DFT results

spinel iron orthogermanate, start: HSE06 / G0W0 from HSE06 / HSE06+G0W0 band gap: 2.55 eV / smallest direct QP gap between same-spin bands from one-shot GW on HSE06: 2.57 eV / exchange splitting of the conduction band minimum from G0W0 on top of HSE06: 0.00 eV / splitting between majority- and minority-spin valence band edges in HSE06-based G0W0: 0.00 eV [experimental value: optical gap = 2.3 eV (spinel, single crystal, approximate, optical absorption edge)]
Bi$_{2}$NiO$_{6}$ (P4$_{2}$/mnm), start: HSE06 / G0W0 from HSE06 / HSE06+G0W0 band gap: 0.67 eV / smallest direct QP gap between same-spin bands from one-shot GW on HSE06: 0.7 eV / exchange splitting of the conduction band minimum from G0W0 on top of HSE06: 0.00 eV / splitting between majority- and minority-spin valence band edges in HSE06-based G0W0: 0.00 eV